Crystal; Case; Method; Remark; Initial-state contribution to the Zn 1s binding energy shift from the average over Zn atoms in the defect-free film [eV]; ΔEB(Zn 1s, initial state) with respect to the same site in the defect-free cell [eV]
amorphous InGaZnO4 (cooled at 3 K/ps); "Zn atom (bonded to 4 O; 3.89 Å from the defect) at an O vacancy (charge 0; the missing O was bonded to 1 In and 2 Ga; nearest metals Ga at 1.5 Å, Ga at 1.7 Å, In at 2.4 Å, In at 3.2 Å and Ga at 3.6 Å)"; r2SCAN; "not checked against measurements; a learned potential made the glass; with the core hole its sign may differ"; -0.11; 0.01